According to r²SCAN, orthorhombic LiCoMnO4 (Imma) has a maximum atomic magnetic moment μ_max of 2.54 μB, a net magnetization of 0.00 T and a ferromagnetic stabilization energy relative to the lowest competing magnetic order of -3 meV per magnetic atom.